Simulation summary

HSE06 on r2SCAN geometries run on amorphous multicomponent oxide with In, Ga and Zn cations in a mole ratio of 2:3:1, O atom (neighbours Zn at 1.85 Å (which has 3 O), In at 2.06 Å (4 O), In at 2.10 Å (6 O); 3.24 Å from the defect) at an O vacancy with one H 6.0 Å away (charge 0; as H on metal; the missing O was bonded to 1 In and 2 Ga; the metals nearest to the vacant site are In at 2.0 Å, Zn at 2.2 Å, Ga at 2.5 Å, Ga at 3.0 Å and In at 3.1 Å) (remark: not checked against measurements; a learned potential made the glass; this form is never the stable one in HSE06) finished: ¹⁷O a_iso = -66.3 MHz, smallest-magnitude principal value of the ¹⁷O hyperfine tensor = -55.6 MHz, intermediate-magnitude ¹⁷O A-tensor principal component = -56.1 MHz, ¹⁷O hyperfine tensor eigenvalue of greatest magnitude = -87.1 MHz
HSE06 on r2SCAN geometries run on amorphous In-Zn oxide (In:Zn = 1:5), Zn atom (bonded to 4 O at 1.94 to 2.00 Å) (the lower in coupling of 2 such), defect-free, quenched sample 3 (remark: such values missed their lab check; a learned potential made the glass) finished: ⁶⁷Zn quadrupolar coupling constant C_Q = -11.0 MHz
DD-PBE0 on HSE06 geometries run on monoclinic zirconia, Ga-for-Zr substitution next to a C-for-O substitution (Ga_Zr–C_O), charge 0, spin 1/2, on the O site with 3 Zr at a mean 2.09 Å, about C1 symmetry, nucleus: O with 3 Zr at 2.10 to 2.19 Å, 2.77 Å from the atom with the most spin (remark: this charge is never the stable one) finished: isotropic ¹⁷O hyperfine constant A_iso = -12.6 MHz, electron–nuclear dipolar coupling constant T for ¹⁷O (A∥ = A_iso + 2T) = -5.62 MHz, CQ(¹⁷O) = 0.66 MHz, spin-up minus spin-down electron count in the atom's Voronoi cell = 0.037 electrons
ωB97M-V/C-PCM//B3LYP-D4 with no outer waters run on the aqueous equilibrium [Te(HO2)(OH)3] + H2O2 ⇌ [Te(HO2)2(OH)2(H2O)], ligand, in any protonation state: peroxide (remark: not checked against measurements, and ωB97M-V/SMD's mean absolute error on binding constants is 9.3 log units) finished: log K value for the reaction at 25 °C = -0.4
PBEsol on r2SCAN geometries run on H-covered Si(110) (one H on each first-layer Si) after incorporating 1.6 HCl units per nm² of surface, recoil ejection of H from the surface, kick along the outward normal to the H atom, which has 1 H-Si bond to the surface and lies 1.12 Å below the highest atom, 1.25 nm² cell at 0 K (remark: the same calculation in r2SCAN missed its lab check on differences between elements' cohesive energies) finished: unrelaxed removal energy of neutral H (all atoms fixed) = 3.67 eV
rev-vdW-DF2 run on the reaction Al(N(CH3)2)I* → Al(N(CH3)2)* + I* on Al/Cu-terminated η2-CuAl(001) (axes b < c < a) (remark: this method missed its lab check) finished: forward barrier Ea,fwd, referenced to the adsorbed reactant = 0.39 eV
HISS run on Al_Hf defect near the interface between amorphous HfO2 and the amorphous SiO2 beneath it, 0.2 Å into the amorphous HfO2 from interface 2, at a site bonded to 7 O (remark: one site in one model; shallow levels aren't counted) finished: stable defect charge at EF − EV = 0, with EV that of a-HfO2 = 0.00 e, equilibrium defect charge in the n-type limit, EF = EC of amorphous HfO2 = -1 e
LAK on r2SCAN geometries run on amorphous Ga-Zn oxide (Ga:Zn = 5:1), Zn atom (bonded to 5 O; to 6 O without the defect; 3.84 Å from the defect) at interstitial H (charge +1; as a hydroxyl; nearest metals Ga at 2.3 Å, Ga at 2.8 Å, Ga at 2.9 Å, Zn at 2.9 Å and Ga at 3.1 Å) (remark: such values missed their lab check; a learned potential made the glass) finished: ⁶⁷Zn quadrupolar coupling constant C_Q = 11.8 MHz